RbTlAt4 (I4mm) / r2SCAN+rVV10 / volume 47.6 Å³/atom
TiRu8Si7 (Pm-3m) / revTPSS / volume 12.5 Å³/atom
BaPbS2 (C2/c) / r2SCAN+rVV10 / volume 30.1 Å³/atom
RbGa4O(OH)3F8 (P1), NSP calculation / r2SCAN / volume 13.1 Å³/atom
Ge12O3N14 (Cm) / r2SCAN+rVV10 / volume 13.4 Å³/atom
MgZnO2 (Fd-3m) / r2SCAN / volume 9.5 Å³/atom
Nb2Mo2O11 (Pmn21) / r2SCAN / volume 14.1 Å³/atom
Hf26Ta4W2C19N13 (P4/mmm) / r2SCAN / volume 11.8 Å³/atom
ZrRu6AlC2 (P4/mmm) / r2SCAN / volume 13.1 Å³/atom
RbCr3O5 (P21/m) / r2SCAN / volume 11.7 Å³/atom
TaMoSn (P4/nmm) / r2SCAN / volume 18.7 Å³/atom
MgB16N16 (P-6m2) / r2SCAN / volume 19.7 Å³/atom